Simulation summary

crystal  symmetry  case  functional  remark  result
MnFe3Al2  Cmmm  -  DFT (PBEsol)  -  electron phonon coupling lambda (carriers by spin, minority) 0.65; transport electron phonon coupling (carriers by spin, minority) 0.65
AlGaZnTe₃Se  P1, No. 1  -  r2SCAN+rVV10 and r2SCAN  signs depend on the cell's orientation  piezoelectric strain coefficient (d31) 0.0 pC/N; piezoelectric strain coefficient (d32) 0.7 pC/N; piezoelectric strain coefficient (d33) -0.6 pC/N; piezoelectric strain coefficient (d34) 0.3 pC/N; piezoelectric strain coefficient (d35) 0.0 pC/N; piezoelectric strain coefficient (d36) -2.0 pC/N
SnSr₂S₃F₂  Pnma, No. 62  -  r2SCAN meta-GGA  -  mean phonon frequency (Sr) 123 cm-1; mean phonon frequency (Sn) 147 cm-1; mean phonon frequency (S) 226 cm-1; mean phonon frequency (F) 239 cm-1
AlCuGeTe₄  I4̄, No. 82  holes in the valence band  r2SCAN with spin–orbit coupling  The undoped crystal's own electrons and holes change the coefficient by 10 μV/K or more up to 10¹⁸ per cm³ at 300 K, up to 10¹⁹ at 600 K and up to 10²⁰ at 900 K, and the second set's often at heavier doping and lower temperature too. Those values hang on the gap, and on giving electrons and holes the same relaxation time. r2SCAN usually makes a gap too narrow. HSE06 gives these bands a gap of 0.56 eV  Seebeck coefficient at 600 K (doping 1e+18 per cm³) 42 μV/K; Seebeck coefficient at 600 K (doping 1e+19 per cm³) 221 μV/K; Seebeck coefficient at 600 K (doping 1e+20 per cm³) 187 μV/K; Seebeck coefficient at 600 K (doping 1e+21 per cm³) 83 μV/K
Am₄OBr₆  P6₃mc, No. 186  -  r2SCAN+rVV10  -  mean phonon frequency (Am) 66 cm-1; mean phonon frequency (O) 339 cm-1; mean phonon frequency (Br) 101 cm-1
Ag2HgSnTeS3  Cm  electrons  r2SCAN with spin–orbit coupling  The undoped crystal's own electrons and holes change the coefficient by 10 μV/K or more up to 10¹⁸ per cm³ at 300 K, up to 10¹⁹ at 600 K and up to 10¹⁹ at 900 K, and the second set's often at heavier doping and lower temperature too. Those values hang on the gap, and on giving electrons and holes the same relaxation time. r2SCAN usually makes a gap too narrow. HSE06 gives these bands a gap of 0.66 eV  Seebeck coefficient at 600 K (doping 1e+18 per cm³) -83 μV/K; Seebeck coefficient at 600 K (doping 1e+19 per cm³) -107 μV/K; Seebeck coefficient at 600 K (doping 1e+20 per cm³) -53 μV/K
Sc2Ti4O9  Cc  -  r2SCAN+U and HSE06  -  strongest infrared line 321 cm-1; strongest infrared line's intensity 1342 km/mol; total infrared intensity 17348 km/mol; highest polar longitudinal frequency 735 cm-1
ZnBaO₂  Cmcm, No. 63  -  r2SCAN meta-GGA  -  energy above hull 6 meV/atom; cohesive energy 4.55 eV/atom; density 6.29 g/cm³